Calculated properties

Crystal  Symmetry  System  Functional  Remark  Formation energy [eV]
spinel cadmium indium oxide  -  neutral In vacancy (V_{In}), 28-atom cell, from the pure elements  BLYP  doubtful: it includes the strain energy of another functional's geometry  7.9
Sn2CSi5  Cmm2  neutral Si vacancy (V_{Si}) (site 1 of 3), 32-atom cell, from the pure elements  PBEsol  -  0.8